Simulation summary

At the r2SCANh level, LaSrF5 (space group P4/mmm) shows a formation energy of -4.34 eV/atom.

At the r2SCAN+rVV10 level, Sn2KBr5 (space group I4/mcm) shows a formation energy of -1.14 eV/atom.

According to r2SCAN+rVV10, Sb2O3 (space group P321) has a formation energy of -1.31 eV/atom. In experiments on Sb2O3 (phase not stated), the formation enthalpy is -163 kcal/mol (calorimetry).

At the r2SCAN+rVV10 level, AlAcCl6 (space group P21/m) shows a formation energy of -2.32 eV/atom.

At the r2SCAN level, BaPaTiTaO6 (space group P4/mmm) shows a formation energy of -3.24 eV/atom.

At the r2SCAN level, SrAg2O4 (space group I41/a) shows a formation energy of -1.12 eV/atom.

At the r2SCAN level, huntite-type YSc3B4O12 shows a formation energy of -3.28 eV/atom.

At the r2SCAN level, Ga3CaN3 (space group P3m1) shows a formation energy of -0.71 eV/atom.

According to r2SCAN+rVV10, Pa3ThSb5 (space group P6_3/mcm) has a formation energy of -0.68 eV/atom.

At the r2SCAN+rVV10 level, InSr2TlCl6 (space group Amm2) shows a formation energy of -2.15 eV/atom.

According to r2SCAN, Zn4ZrLi3 (space group I-42d) has a formation energy of -0.19 eV/atom.

At the PBE level, Ti2ReB6 (space group P-6m2) shows a formation energy of -0.62 eV/atom.

At the r2SCAN+rVV10 level, Na(HF)2F·H2O (space group C2) shows a formation energy of -1.80 eV/atom.

At the r2SCAN+U level, Co3(HPO4)(PO4)(OH)2 (space group P1) shows a formation energy of -1.74 eV/atom.

According to r2SCAN, Pt2Rh3La (space group P6/mmm) has a formation energy of -0.57 eV/atom.

At the r2SCAN+rVV10 level, Mg(BH4)2 (magnesium borohydride) (space group P-4n2) shows a formation energy of -0.24 eV/atom.

According to r2SCAN+rVV10, Rh2GaRbSe6 (space group C2/m) has a formation energy of -0.60 eV/atom.

According to r2SCAN+rVV10, OsMnRb2H6 (space group P-3m1) has a formation energy of -0.26 eV/atom.

At the r2SCAN+U level, Na2LaFeO6 (space group P21/m) shows a formation energy of -1.80 eV/atom.

At the r2SCAN+rVV10 level, Fr3Bi2Cl9 (space group R3m) shows a formation energy of -1.77 eV/atom.

According to r2SCAN+U, FeSc2AlO6 (space group P-6m2) has a formation energy of -3.22 eV/atom.

At the r2SCAN+rVV10 level, Ba3SrB8O16 (space group P2) shows a formation energy of -2.92 eV/atom.

According to r2SCAN, Ga3Mg2Lu3Ca (space group Amm2) has a formation energy of -0.43 eV/atom.

According to r2SCAN+rVV10, In2Te3 (space group Pnnm) has a formation energy of -0.38 eV/atom. As measured, In2Te3 (F-43m) has a formation enthalpy of -47.4 kcal/mol, or -0.411 eV/atom (298 K, combustion calorimetry).

At the r2SCAN level, AlNb2N (space group P-3m1) shows a formation energy of -0.69 eV/atom.

According to PBE, Mn2TiSi6 (space group C222) has a formation energy of -0.37 eV/atom.

At the HSE06 level, BaMgBO3F (space group P-6c2) shows a formation energy of -3.07 eV/atom.

According to r2SCAN, SnAl2O5 (space group C2/c) has a formation energy of -2.72 eV/atom.

At the PBE level, AlW8Ge (space group P4mm) shows a formation energy of -0.01 eV/atom.

At the r2SCAN+U+rVV10 level, FeH3BO4 (space group P-1) shows a formation energy of -1.62 eV/atom.

At the r2SCAN level, Co2BiSrO6 (space group C2) shows a formation energy of -1.54 eV/atom.

According to r2SCAN, Mn9O8Cl2 (space group P1) has a formation energy of -1.79 eV/atom.